## alpha-quartz GeO2 in P3121, Al on Ge's site next to Si on Ge's site, charge 0, spin 1/2, about C1 symmetry, nucleus: Ge with 4 O at 1.72 to 1.75 Å, 3.96 Å from the atom with the most spin
r2SCAN on HSE06 geometries results
remark: HSE06, which gave the structure, may spread the hole too far
nuclear quadrupole coupling constant CQ of ⁷³Ge: 15.9 MHz
integrated spin magnetization in the atom's Voronoi volume: -0.002 electrons

## dissociation of adsorbed Ru(cyclo[C(CHCH3)CHCHCHCH]) into Ru* and cyclo[C(CHCH3)CHCHCHCH]* on Ru(0001)
harmonic transition-state theory on optB88-vdW//rev-vdW-DF2 results
remark: the same calculation in rev-vdW-DF2 missed its lab check on barriers; an adsorbate's ring lies on the surface, and has nearly left its metal; the barrier may be too low, as DFT didn't follow the whole path
decadic logarithm of the forward rate coefficient in s⁻¹ at 200 °C: 8.1
decadic logarithm of the forward rate coefficient in s⁻¹ at 300 °C: 8.9
decadic logarithm of the forward rate coefficient in s⁻¹ at 400 °C: 9.6

## otherwise H-passivated (110) surface of Si, band of the wag of SiH2 bonded to Cl and Ge (one mode per cell) at the reacting site after the step SiH2Cl2(g) → SiH2Cl* + Cl* (at two bonded surface atoms (bare Si and bare Ge)), cell area 1.3 nm²
rev-vdW-DF2 results
remark: not checked against measurements; the product may have lower forms
infrared intensity per cell for polarization perpendicular to the surface: 84 km/mol

## single Pb adatom on NH-covered TiN(111) (θ_NH = 1 ML, occupying the next N layer's sites)
transition-state theory on rev-vdW-DF2 with r2SCAN+rVV10's prefactor results
remark: the same calculation in r2SCAN+rVV10 missed its lab check on barriers; an idealized termination
rate constant k_hop(25 °C) per path, easiest direction: 7.7e+06 s⁻¹
rate constant k_hop(100 °C) per path, easiest direction: 1.1e+08 s⁻¹
rate constant k_hop(250 °C) per path, easiest direction: 2.2e+09 s⁻¹
rate constant k_hop(400 °C) per path, easiest direction: 1.2e+10 s⁻¹

## GaMe3 adsorbed on α-quartz SiO2(0001) with 9.7 F per nm², undissociated, 0.70 molecules/nm²
r2SCAN+rVV10 results
net Bader charge of the adsorbate: 0.03 e
VL shift upon adsorption: 0.05 eV

## vacuum-separated Hf0.5Zr0.5O2 (112) slab containing 8 cation planes and constructed from the tetragonal structure (space group P42/nmc), Miller indices referred to a 3.6 × 3.6 × 5.2 Å cell, alternating Hf and Zr planes, 2 H2O adsorbed per 37 Å² cell on each surface
r2SCAN+rVV10 results
remark: not checked against measurements; it may have no barrier to the lower form; sensitive to the arrangement of H; only metastable
distance between cation planes 1 and 2, counting from the side with the higher vacuum potential: 1.693 Å
distance between cation planes 2 and 3, counting from the side with the higher vacuum potential: 1.912 Å
distance between cation planes 3 and 4, counting from the side with the higher vacuum potential: 1.786 Å
distance between cation planes 4 and 5, counting from the side with the higher vacuum potential: 1.828 Å
distance between cation planes 5 and 6, counting from the side with the higher vacuum potential: 1.801 Å
distance between cation planes 6 and 7, counting from the side with the higher vacuum potential: 1.888 Å

## hydroxylated monoclinic HfO2(-111) surface with terminal and bridging OH densities of 2.3 and 2.3 nm⁻², respectively, reaction O-H* + Sb(OEt)3 → O-Sb(OEt)2* + EtOH (first ligand exchange), 1.31 nm² surface cell
RPBE//r2SCAN+rVV10 results
remark: r2SCAN+rVV10 missed its lab check on barriers; crowded by its periodic images; other bonds change too; the saddle may be that of another motion
energy barrier measured from the adsorbed state: 0.43 eV
transition state energy with respect to the isolated reactants: 0.23 eV
reverse barrier height with respect to the products in their adsorbed state: 0.34 eV

## a-InGaZnO4 terminated by OH at an areal density of 6.9 nm⁻², band of the antisymmetric Ga-O stretch of OH bonded to Ga and W (mixed with the skeletal bend at W bonded to four F and three O; symmetric W-O stretch of OH bonded to Ga and W; one mode per cell) at the reacting site after the step O-WF5* + H2O → O-WF4(OH)* + HF (earlier: WF6 binds at O-H and loses F as HF), cell area 1.2 nm²
r2SCAN+rVV10 results
remark: not checked against measurements; one small patch, and a learned potential made the glass; the product may have lower forms
infrared intensity per cell for polarization perpendicular to the surface: 7.0 km/mol

## Ta3N5 in Cmcm, Ir on Ta's site, on the 8f site with 6 N neighbours at a mean 2.09 Å
r²SCAN results
remark: this charge state isn't settled
d_min(Ir–N), q = +1: 1.80 Å
distance of the Ir atom from the lattice site, charge +1: 0.10 Å

## amorphous Ga-Zn-O with Ga:Zn = 1:5, Zn atom (bonded to 4 O; 3.79 Å from the defect) at an O vacancy (charge +2; the missing O was bonded to 4 Zn; nearest metals Zn at 2.1 Å, Zn at 2.4 Å, Zn at 2.6 Å, Zn at 3.0 Å and Ga at 3.2 Å)
HSE06 on r2SCAN geometries results
remark: such values missed their lab check; a learned potential made the glass; includes a lasting rearrangement of the glass
C_Q (e²qQ/h) of ⁶⁷Zn: -35.7 MHz

## Si dangling bond (backed by one Ge, one O and one Si) with As in place of the Si near the interface of HfO2/SiO2 on Si0.5Ge0.5(001) strained to Si, d = 0.6 Å into Si0.5Ge0.5, measured from interface 1 (SiO2 on the upper (001) face of Si0.5Ge0.5)
HSE06 results
remark: one site in one model; not checked against measurements
passivation reaction energy (negative if exothermic) exchanging atoms with grey As and Si (Fermi level at mid-gap of Si0.5Ge0.5): -0.05 eV

## wurtzite AlN with Ga on 12.5% of the cation sites and Gd on 12.5% of the cation sites, stress-free, one quasi-random Al36Ga6Gd6N48 cell, uniform polarization reversal through the layered hexagonal structure
LDA results
remark: the same calculation in r2SCAN+rVV10 missed its lab check; real films switch at far lower fields
forward-switching intrinsic Ec, from the steepest gradient of the energy–polarization path: 27.0 MV/cm
intrinsic Ec from the steepest slope of the path (backward): 27.4 MV/cm